DFT results

Calculations on Y2As [Cmcm] with r2SCAN+rVV10 yield a reflectivity (450 nm) of 30 %, a reflectivity (550 nm) of 39 %, a reflectivity (633 nm) of 42 % and a reflectivity (650 nm) of 43 %. With r²SCAN, we obtain for TiNb2Si2 [P4/mbm] a reflectivity (450 nm) of 46 %, a reflectivity (550 nm) of 49 %, a reflectivity (633 nm) of 56 % and a reflectivity (650 nm) of 57 %. With r²SCAN, we obtain for BaAuZnSn2 [I-4m2] a reflectivity (450 nm) of 57 %, a reflectivity (550 nm) of 58 %, a reflectivity (633 nm) of 52 % and a reflectivity (650 nm) of 51 %. Calculations on Y4IrIn3 [P4/mmm] with r²SCAN yield a reflectivity (450 nm) of 52 %, a reflectivity (550 nm) of 50 %, a reflectivity (633 nm) of 49 % and a reflectivity (650 nm) of 50 %.